Crystal & Case & Functional & Remark & lg(k′/s⁻¹) at 200 °C and 100 Pa coreactant partial pressure, pseudo-first-order & lg(k′/s⁻¹) at 300 °C and 100 Pa coreactant partial pressure, pseudo-first-order & lg(k′/s⁻¹) at 400 °C and 100 Pa coreactant partial pressure, pseudo-first-order \\
\hline
gas-phase reaction Cr(acac)3 + H2O → Cr(OH)(acac)2 + Hacac & acac: acetylacetonato & transition-state theory on PBE0-D3(BJ) & not checked against measurements; the saddle lies below the separated products; the barrier from the reactants' complex may be much higher & -7.2 & -5.4 & -4.1 \\